## thermal ALD of Rh on Rh(111) from Rh(CH2CHCH2)(CO)2, then N2O, doses: 10 Pa for 2 s then 100 Pa for 10 s, with 5 s purges
a mean-field microkinetic model on optB88-vdW//rev-vdW-DF2 (worse than guessing on published processes) results
remark: this model missed its lab check; the model has no sink for the precursor's carbon, so any that stays limits growth; no growth of Rh, with solid C favoured; that may be false, as this functional puts deposition too far uphill
net growth per cycle (GPC) of Rh at 100 °C: 0.00 atoms/nm²